First-principles data

Compound	Symmetry	Case	Functional	Remark	Result	expt.
Cu2SiS3	Imm2	-2.25% biaxial strain in the (010) plane	MS0	-	calculated electronic band gap 0.69 eV	unstrained Cu2SiS3 (phase not stated): band gap 2.56 eV
N2 V3	R-3c, #167	-	LDA	-	formation enthalpy -1.37 eV per atom	-
Al1 Pb1 Re1	I4mm, #107	-	RPA@r²SCAN	doubtful: it includes the strain energy of another functional's geometry	formation enthalpy 0.30 eV per atom	-
RhTeS2	C2/m	-	PBEsol	-	density of states N(E) averaged over approximately EF ± 0.2 eV 0.311 states/eV per atom; ⟨vF⟩ 5.996 10⁵ m/s	-
Au1 Hf1 Pt2	P4/mmm, #123	on the lattice of HfPt2Ni	LDA	-	density of states N(E) averaged over approximately EF ± 0.2 eV 1.084 states/eV per atom; ⟨vF⟩ 2.081 10⁵ m/s	-
Mo1 Ta1 W2	Imm2, #44	-	MACE-MPA-0 (machine-learned potential)	-	G_VRH 127.0 GPa; VRH-averaged elastic modulus E 337.5 GPa; VRH Poisson's ratio 0.329; longitudinal sound speed in the polycrystalline material 5.525 km s⁻¹; transverse elastic wave velocity in the polycrystal 2.790 km s⁻¹; Debye temperature (elastic) 366.5 K	-
Mo1 N2 Ti2 V1	Imm2, #44	-3% uniaxial strain along [001]	optPBE-vdW	-	density of states N(E) averaged over approximately EF ± 0.2 eV 0.793 states/eV per atom; energy relative to the unstrained structure 6.097 meV per atom; σ_uniaxial (tensile > 0) -4.976 GPa	-
Cu1 Ga3 P2 Te2	P-4m2, #115	on the lattice of CuIn3P2Te2	r²SCAN	-	mean NN distance 2.596 Å; Ga-site bond length averaged over the 4 nearest neighbours 2.613 Å	-
Ge1 Pd2 Y2	Immm, #71	on the lattice of La2Pd2Ge	HSE06	-	density of states N(E) averaged over approximately EF ± 0.2 eV 0.372 states/eV per atom	-
Se2 Te1	C2, #5	at 2 GPa	r²SCAN+D3(BJ)	-	cell length b 4.080 Å; unit-cell edge length c 5.374 Å; density 5.981 g/cm3; mean NN distance 2.505 Å; minimum distance from Te to its nearest neighbors 2.625 Å; maximum first-shell bond length around tellurium 2.625 Å	-
ordered Cs0.5Rb0.5InBr3	Cm, #8	-	PBEsol	-	cell volume per atom 41.8 Å³ per atom	-
Al1 Br5 H2	P1, #1	-	r²SCAN+D3(BJ)	-	lowest ω_opt(Γ) (< 0 if imaginary) 31.37 cm-1	-